Simulation summary

## Zr2ON2 [P1]
r²SCAN results
hole mass m$_h$ at 3 degrees from [110]: 1.5 m0
hole mass m$_h$ at 2 degrees from [011]: 1.9 m0
hole mass m$_h$ at 3 degrees from [101]: 7.1 m0

## Am(NO$_3$)(SO$_4$)·3H$_2$O [P2$_1$/m]
r2SCAN+rVV10 results
effective mass of holes in the b direction: 24 m0

## Cu6 Fe2 S12 Sn3 Zn1 [I$\bar{4}$]
r²SCAN results
valence-band hole effective mass within the ab plane: 3.8 m0
m$_h$* (∥ c): 20 m0

## Cs1 Lu1 Mn1 S3 [Cmcm]
r2SCAN+rVV10 results
effective mass of holes in the b direction: 4.6 m0
m$_h$* (∥ c): 4.8 m0
hole effective mass along [100]: 5.6 m0

## Cl4 K1 Rb2 Tl1 [P2/m]
r2SCAN+rVV10 results
m$_h$* (∥ c): 2.9 m0
effective mass of holes in the b direction: 4.3 m0
hole effective mass along a*: 5.2 m0

## Cl1 Cs1 F2 Tl2 [P2$_1$/m]
r2SCAN+rVV10 results
hole effective mass along [100]: 1.4 m0
effective mass of holes in the b direction: 1.5 m0

## Co7(HPO4)4(PO4)2 [P-1]
r2SCAN+U results
hole mass m$_h$ at 12 degrees from [110]: 8.1 m0
hole effective mass m$_h$* at 19° from the (001) normal: 11 m0
hole mass m$_h$ at 25 degrees from [1$\bar{1}$0]: 29 m0

## F1 Nb3 O7 [Pnma]
r²SCAN results
effective mass of holes in the b direction: 1.3 m0
m$_h$* (∥ c): 9.8 m0
hole effective mass along [100]: 24 m0

## NiP2O6 [C2/c]
r2SCAN+U results
hole effective mass m$_h$* at 27° from the (001) normal: 3.0 m0
effective mass of holes in the b direction: 4.8 m0
hole mass m$_h$ at 4 degrees from [10$\bar{1}$]: 8.1 m0

## C$_{12}$H$_{22}$O$_2$ [P2$_1$]
r2SCAN+rVV10 results
hole effective mass along [100]: 2.3 m0
effective mass of holes in the b direction: 10 m0

## Na3ScCr2Te6 [C2/m]
r2SCAN+rVV10 results
effective mass of holes in the b direction: 0.41 m0
hole effective mass along [100]: 0.42 m0
hole effective mass perpendicular to the ab plane: 28 m0

## Cl5 Gd2 I1 [Pm]
r2SCAN+rVV10 results
effective mass of holes in the b direction: 0.48 m0
hole effective mass m$_h$* at 3° from the (001) normal: 18 m0

## Tl3CrF6 [P21/c]
r2SCAN+U results
hole effective mass at 11° from the a* axis: 4.4 m0
effective mass of holes in the b direction: 6.2 m0
m$_h$* (11° from c): 6.7 m0

## Ba1 F7 Mg1 Mn1 [P2$_1$/c]
r2SCAN+U results
effective mass of holes in the b direction: 5.2 m0
hole effective mass along [100]: 26 m0

## CaCdSnF6 [P312]
r²SCAN results
valence-band hole effective mass within the ab plane: 1.6 m0
m$_h$* (∥ c): 2.2 m0

## Ac1 As1 O1 Zn1 [P4/nmm]
r²SCAN results
valence-band hole effective mass within the ab plane: 0.31 m0
m$_h$* (∥ c): 3.6 m0